Calculated properties

r²SCAN predicts that an O atom (bonded to 1 Ga and 3 Zn; 3.40 Å from the defect) at an O vacancy (charge +2; the missing O was bonded to 1 Ga and 3 Zn; nearest metals Zn at 2.1 Å, Ga at 2.3 Å, Zn at 2.5 Å, Zn at 2.7 Å and Zn at 2.9 Å) in amorphous Ga-Zn mixed oxide with a molar Ga-to-Zn ratio of 1:2 (remark: not checked against measurements; a learned potential made the glass; includes a lasting rearrangement of the glass; without the cell's charged background, about 0.2 eV higher per unit of positive charge; with the core hole its sign may differ) has an O 1s binding energy shift in the initial-state approximation, relative to the O mean in the pristine film of 0.32 eV and an O 1s binding energy shift in the initial-state approximation, relative to the same atom without the defect of 0.03 eV. CCSD(T)//ωB97X-D3(BJ) predicts that the gas-phase ligand exchange MoF6 + Ga(CH3)3 → Mo(CH3)F5 + Ga(CH3)2F (remark: not checked against measurements) has a H(products) − H(reactants) at 298 K of -13.9 kJ/mol. HSE predicts that aluminum incorporated on the silicon sublattice complexed with a silicon antisite on the nitrogen site in beta-trisilicon tetranitride (net charge +1, electron spin 1/2, host N site with 3 bonds to Si averaging 1.73 Å, symmetry close to C1) (remark: this charge is never the stable one) has a net spin magnetization summed over all Al sites of 0.10 electrons, a net spin magnetization summed over all N sites of 0.32 electrons and a net spin magnetization summed over all Si sites of 0.58 electrons. rev-vdW-DF2 predicts that an ordered monolayer of the sulfonic acid C6H6O3S (R-SO3H → RSO3* + ½ H2, R = phenyl) on bare Mo(110) surface (remark: not checked against measurements; a small difference, which magnifies errors) has a reaction energy per additional molecule as coverage goes from 3.58 to 4.09 nm⁻² (negative if favourable) of -3.7 eV and a reaction energy per additional molecule as coverage goes from 4.09 to 4.77 nm⁻² (negative if favourable) of -3.1 eV. rev-vdW-DF2//r²SCAN+rVV10 gives the etch step *TiI3 + *I → TiI4(g) (the Ti is an adatom, and takes I from the terrace) on I-covered Ti(0001) (3.4 I atoms per nm² on the terrace) (1.19 nm^2 surface supercell) (remark: not checked against measurements; a higher saddle may lie on the way; its electronic state is in doubt; other bonds change too; r2SCAN+rVV10's magnetism here may be an artefact; the reference surface isn't in its lowest form) a reverse barrier height referenced to the adsorbed products of 0.08 eV. r²SCAN+rVV10 gives the reaction O-H* + Ti(C5Me5)(OMe)3 → O-Ti(C5Me5)(OMe)2* + MeOH (first ligand exchange) on (101) surface of α-cristobalite SiO₂ with 4.9 Q³ silanols per nm² (slab area 1.63 nm² per cell) (remark: not checked against measurements) an adsorption energy prior to reaction (negative values indicate binding) of -1.32 eV, an energy of the separated products relative to the separated reactants of -1.07 eV, a ΔE_rxn (separated reactants → separated products, best site found) of -1.20 eV, a reaction energy from isolated reactants to adsorbed products (before desorption) of -1.66 eV and a desorption energy of the gaseous byproduct of 0.59 eV. ωB97X-D3(BJ) gives the gas-phase ligand exchange Cu(Me-amd) + AlCl3 → CuCl + Al(Me-amd)Cl2 (Me-amd: N,N'-dimethylacetamidinate) a reaction entropy change ΔS at 298 K and a pressure of 1 bar of -18.6 J/(mol K). HSE06 ΔSCF on r²SCAN+rVV10 geometries gives a surface In atom (bonded to 5 O, and to Cl of the adsorbate; 0.8 Å below the adsorbate-free surface's top heavy atom; one of 2 alike) beside reacted SiCl4 (split into Cl3Si (on O) and Cl (on In)) on pristine bixbyite-type In₂O₃(111) (adsorbate coverage of 0.56 per nm²) (remark: its lab check passed, but had no case like this; its calibration, in a metal, may not carry over; other products may be lower) an In 3d5/2 core ionization energy (relative to the vacuum level of the surface with no adsorbate, calibrated using one experimental peak) of 449.34 eV.